Simulation summary

elementary step Al(C2H5)* + * → Al* + C2H5* on NiAl(110) (Al/Ni termination) by rev-vdW-DF2 -> dTS(Al-C), breaking bond 3.06 Å, TS imaginary mode frequency with a frozen slab (absolute value) 33 cm⁻¹, transition-state net Bader charge of the adsorbate 0.05 e, ΔZPE‡ (forward) -0.05 eV
reaction Al(C2H5)3* → Al(C2H5)2* + C2H5* on Al-terminated θ-CuAl2(001) precovered with 2.2 dmap per nm², 1.83 nm² cell, dmap: 1-dimethylamino-2-propoxide by rev-vdW-DF2 (remark: the layer rearranges into a higher form than its reference, and a lower one may exist) -> dTS(Al-C), breaking bond 2.88 Å, TS imaginary mode frequency with a frozen slab (absolute value) 71 cm⁻¹, ΔZPE‡ (forward) -0.01 eV
the reaction Al(CH3)2ClI* → Al(CH3)ClI* + CH3* on Al-terminated γ-TiAl(110) by rev-vdW-DF2 -> dTS(Al-C), breaking bond 3.10 Å, TS imaginary mode frequency with a frozen slab (absolute value) 83 cm⁻¹, transition-state net Bader charge of the adsorbate -0.93 e, ΔZPE‡ (forward) -0.03 eV
the reaction Al(CH3)2Cl* → Al(CH3)Cl* + CH3* on Mo(111) by rev-vdW-DF2 -> dTS(Al-C), breaking bond 2.57 Å, TS imaginary mode frequency with a frozen slab (absolute value) 48 cm⁻¹, transition-state net Bader charge of the adsorbate -0.46 e, ΔZPE‡ (forward) -0.03 eV
the reaction AlH(CH3)F* → AlHF* + CH3* on Al/Rh-terminated RhAl(110) by rev-vdW-DF2 -> dTS(Al-C), breaking bond 2.62 Å, TS imaginary mode frequency with a frozen slab (absolute value) 166 cm⁻¹, transition-state net Bader charge of the adsorbate 0.18 e, ΔZPE‡ (forward) -0.04 eV
step Al(CH3)(ad) + H(ad) → CH4(ad) + Al(ad) on the Ru (10-15) facet by rev-vdW-DF2 -> dTS(Al-C), breaking bond 2.15 Å, forming C-H bond distance at the TS 1.52 Å, TS imaginary mode frequency with a frozen slab (absolute value) 1253 cm⁻¹, transition-state net Bader charge of the adsorbate 1.20 e, ΔZPE‡ (forward) -0.04 eV
Al(C2H5)F(a) → AlF(a) + C2H5(a) at the Al-terminated RuAl(100) surface by rev-vdW-DF2 -> dTS(Al-C), breaking bond 3.52 Å, TS imaginary mode frequency with a frozen slab (absolute value) 23 cm⁻¹, transition-state net Bader charge of the adsorbate -1.24 e, ΔZPE‡ (forward) -0.05 eV
*AlH(CH3)2Cl + *Ir(CO)3 → *Ir(CH3)(CO)3 + *AlH(CH3)Cl on the mixed Al/Ir-terminated IrAl(110) surface by rev-vdW-DF2 -> dTS(Al-C), breaking bond 2.16 Å, forming C-Ir bond distance at the TS 2.50 Å, TS imaginary mode frequency with a frozen slab (absolute value) 404 cm⁻¹, transition-state net Bader charge of the adsorbate -1.04 e, ΔZPE‡ (forward) -0.05 eV